DFT results

HfZr2Ni4Sb4 (space group I-42m), (101) facet, slab: large / the study of adsorption in HSE06+D4 (starting from r2SCAN's structures) / HSE06+D4 adsorption energy of carbon 2.24 eV
MgPd2In3 (space group Cmcm), (001) facet / the study of adsorption in HSE06+D4 (starting from r2SCAN's structures) / HSE06+D4 adsorption energy of carbon 4.47 eV / energy of adsorption of CH3 from the D4-corrected HSE06 hybrid functional 0.57 eV / E_ads(C) − E_ads(CH3) (HSE06+D4) 3.90 eV
Ag2HgSiTe4 (space group I-42m), (001) facet / the study of adsorption in HSE06+D4 (starting from r2SCAN+rVV10's structures) / HSE06+D4 adsorption energy of carbon 5.06 eV
K2NaAlAs2 (space group Ibam), (010) facet / the study of adsorption in HSE06+D4 (starting from r2SCAN+rVV10's structures) / HSE06+D4 adsorption energy of carbon 5.37 eV
Ni2B (space group I4/mcm), (211) facet / the study of adsorption in HSE06+D4 (starting from r2SCAN's structures) / HSE06+D4 adsorption energy of carbon 2.11 eV / energy of adsorption of CH3 from the D4-corrected HSE06 hybrid functional 0.00 eV / E_ads(C) − E_ads(CH3) (HSE06+D4) 2.11 eV
BaIrZn2 (space group Cmcm), (100) surface / the study of adsorption in HSE06+D4 (starting from r2SCAN's structures) / HSE06+D4 adsorption energy of carbon 3.03 eV / HSE06+D4 adsorption energy of oxygen -1.10 eV / E_ads(C) − E_ads(O) (HSE06+D4) 4.124 eV
Cu2Al2Te3Se (space group C2), (101) surface / the study of adsorption in HSE06+D4 (starting from r2SCAN+rVV10's structures) / HSE06+D4 adsorption energy of carbon 4.51 eV
Mg2Pd5Sn (space group Pbam), (201) facet / the study of adsorption in HSE06+D4 (starting from r2SCAN's structures) / HSE06+D4 adsorption energy of carbon 3.29 eV / energy of adsorption of CH3 from the D4-corrected HSE06 hybrid functional 0.50 eV / E_ads(C) − E_ads(CH3) (HSE06+D4) 2.78 eV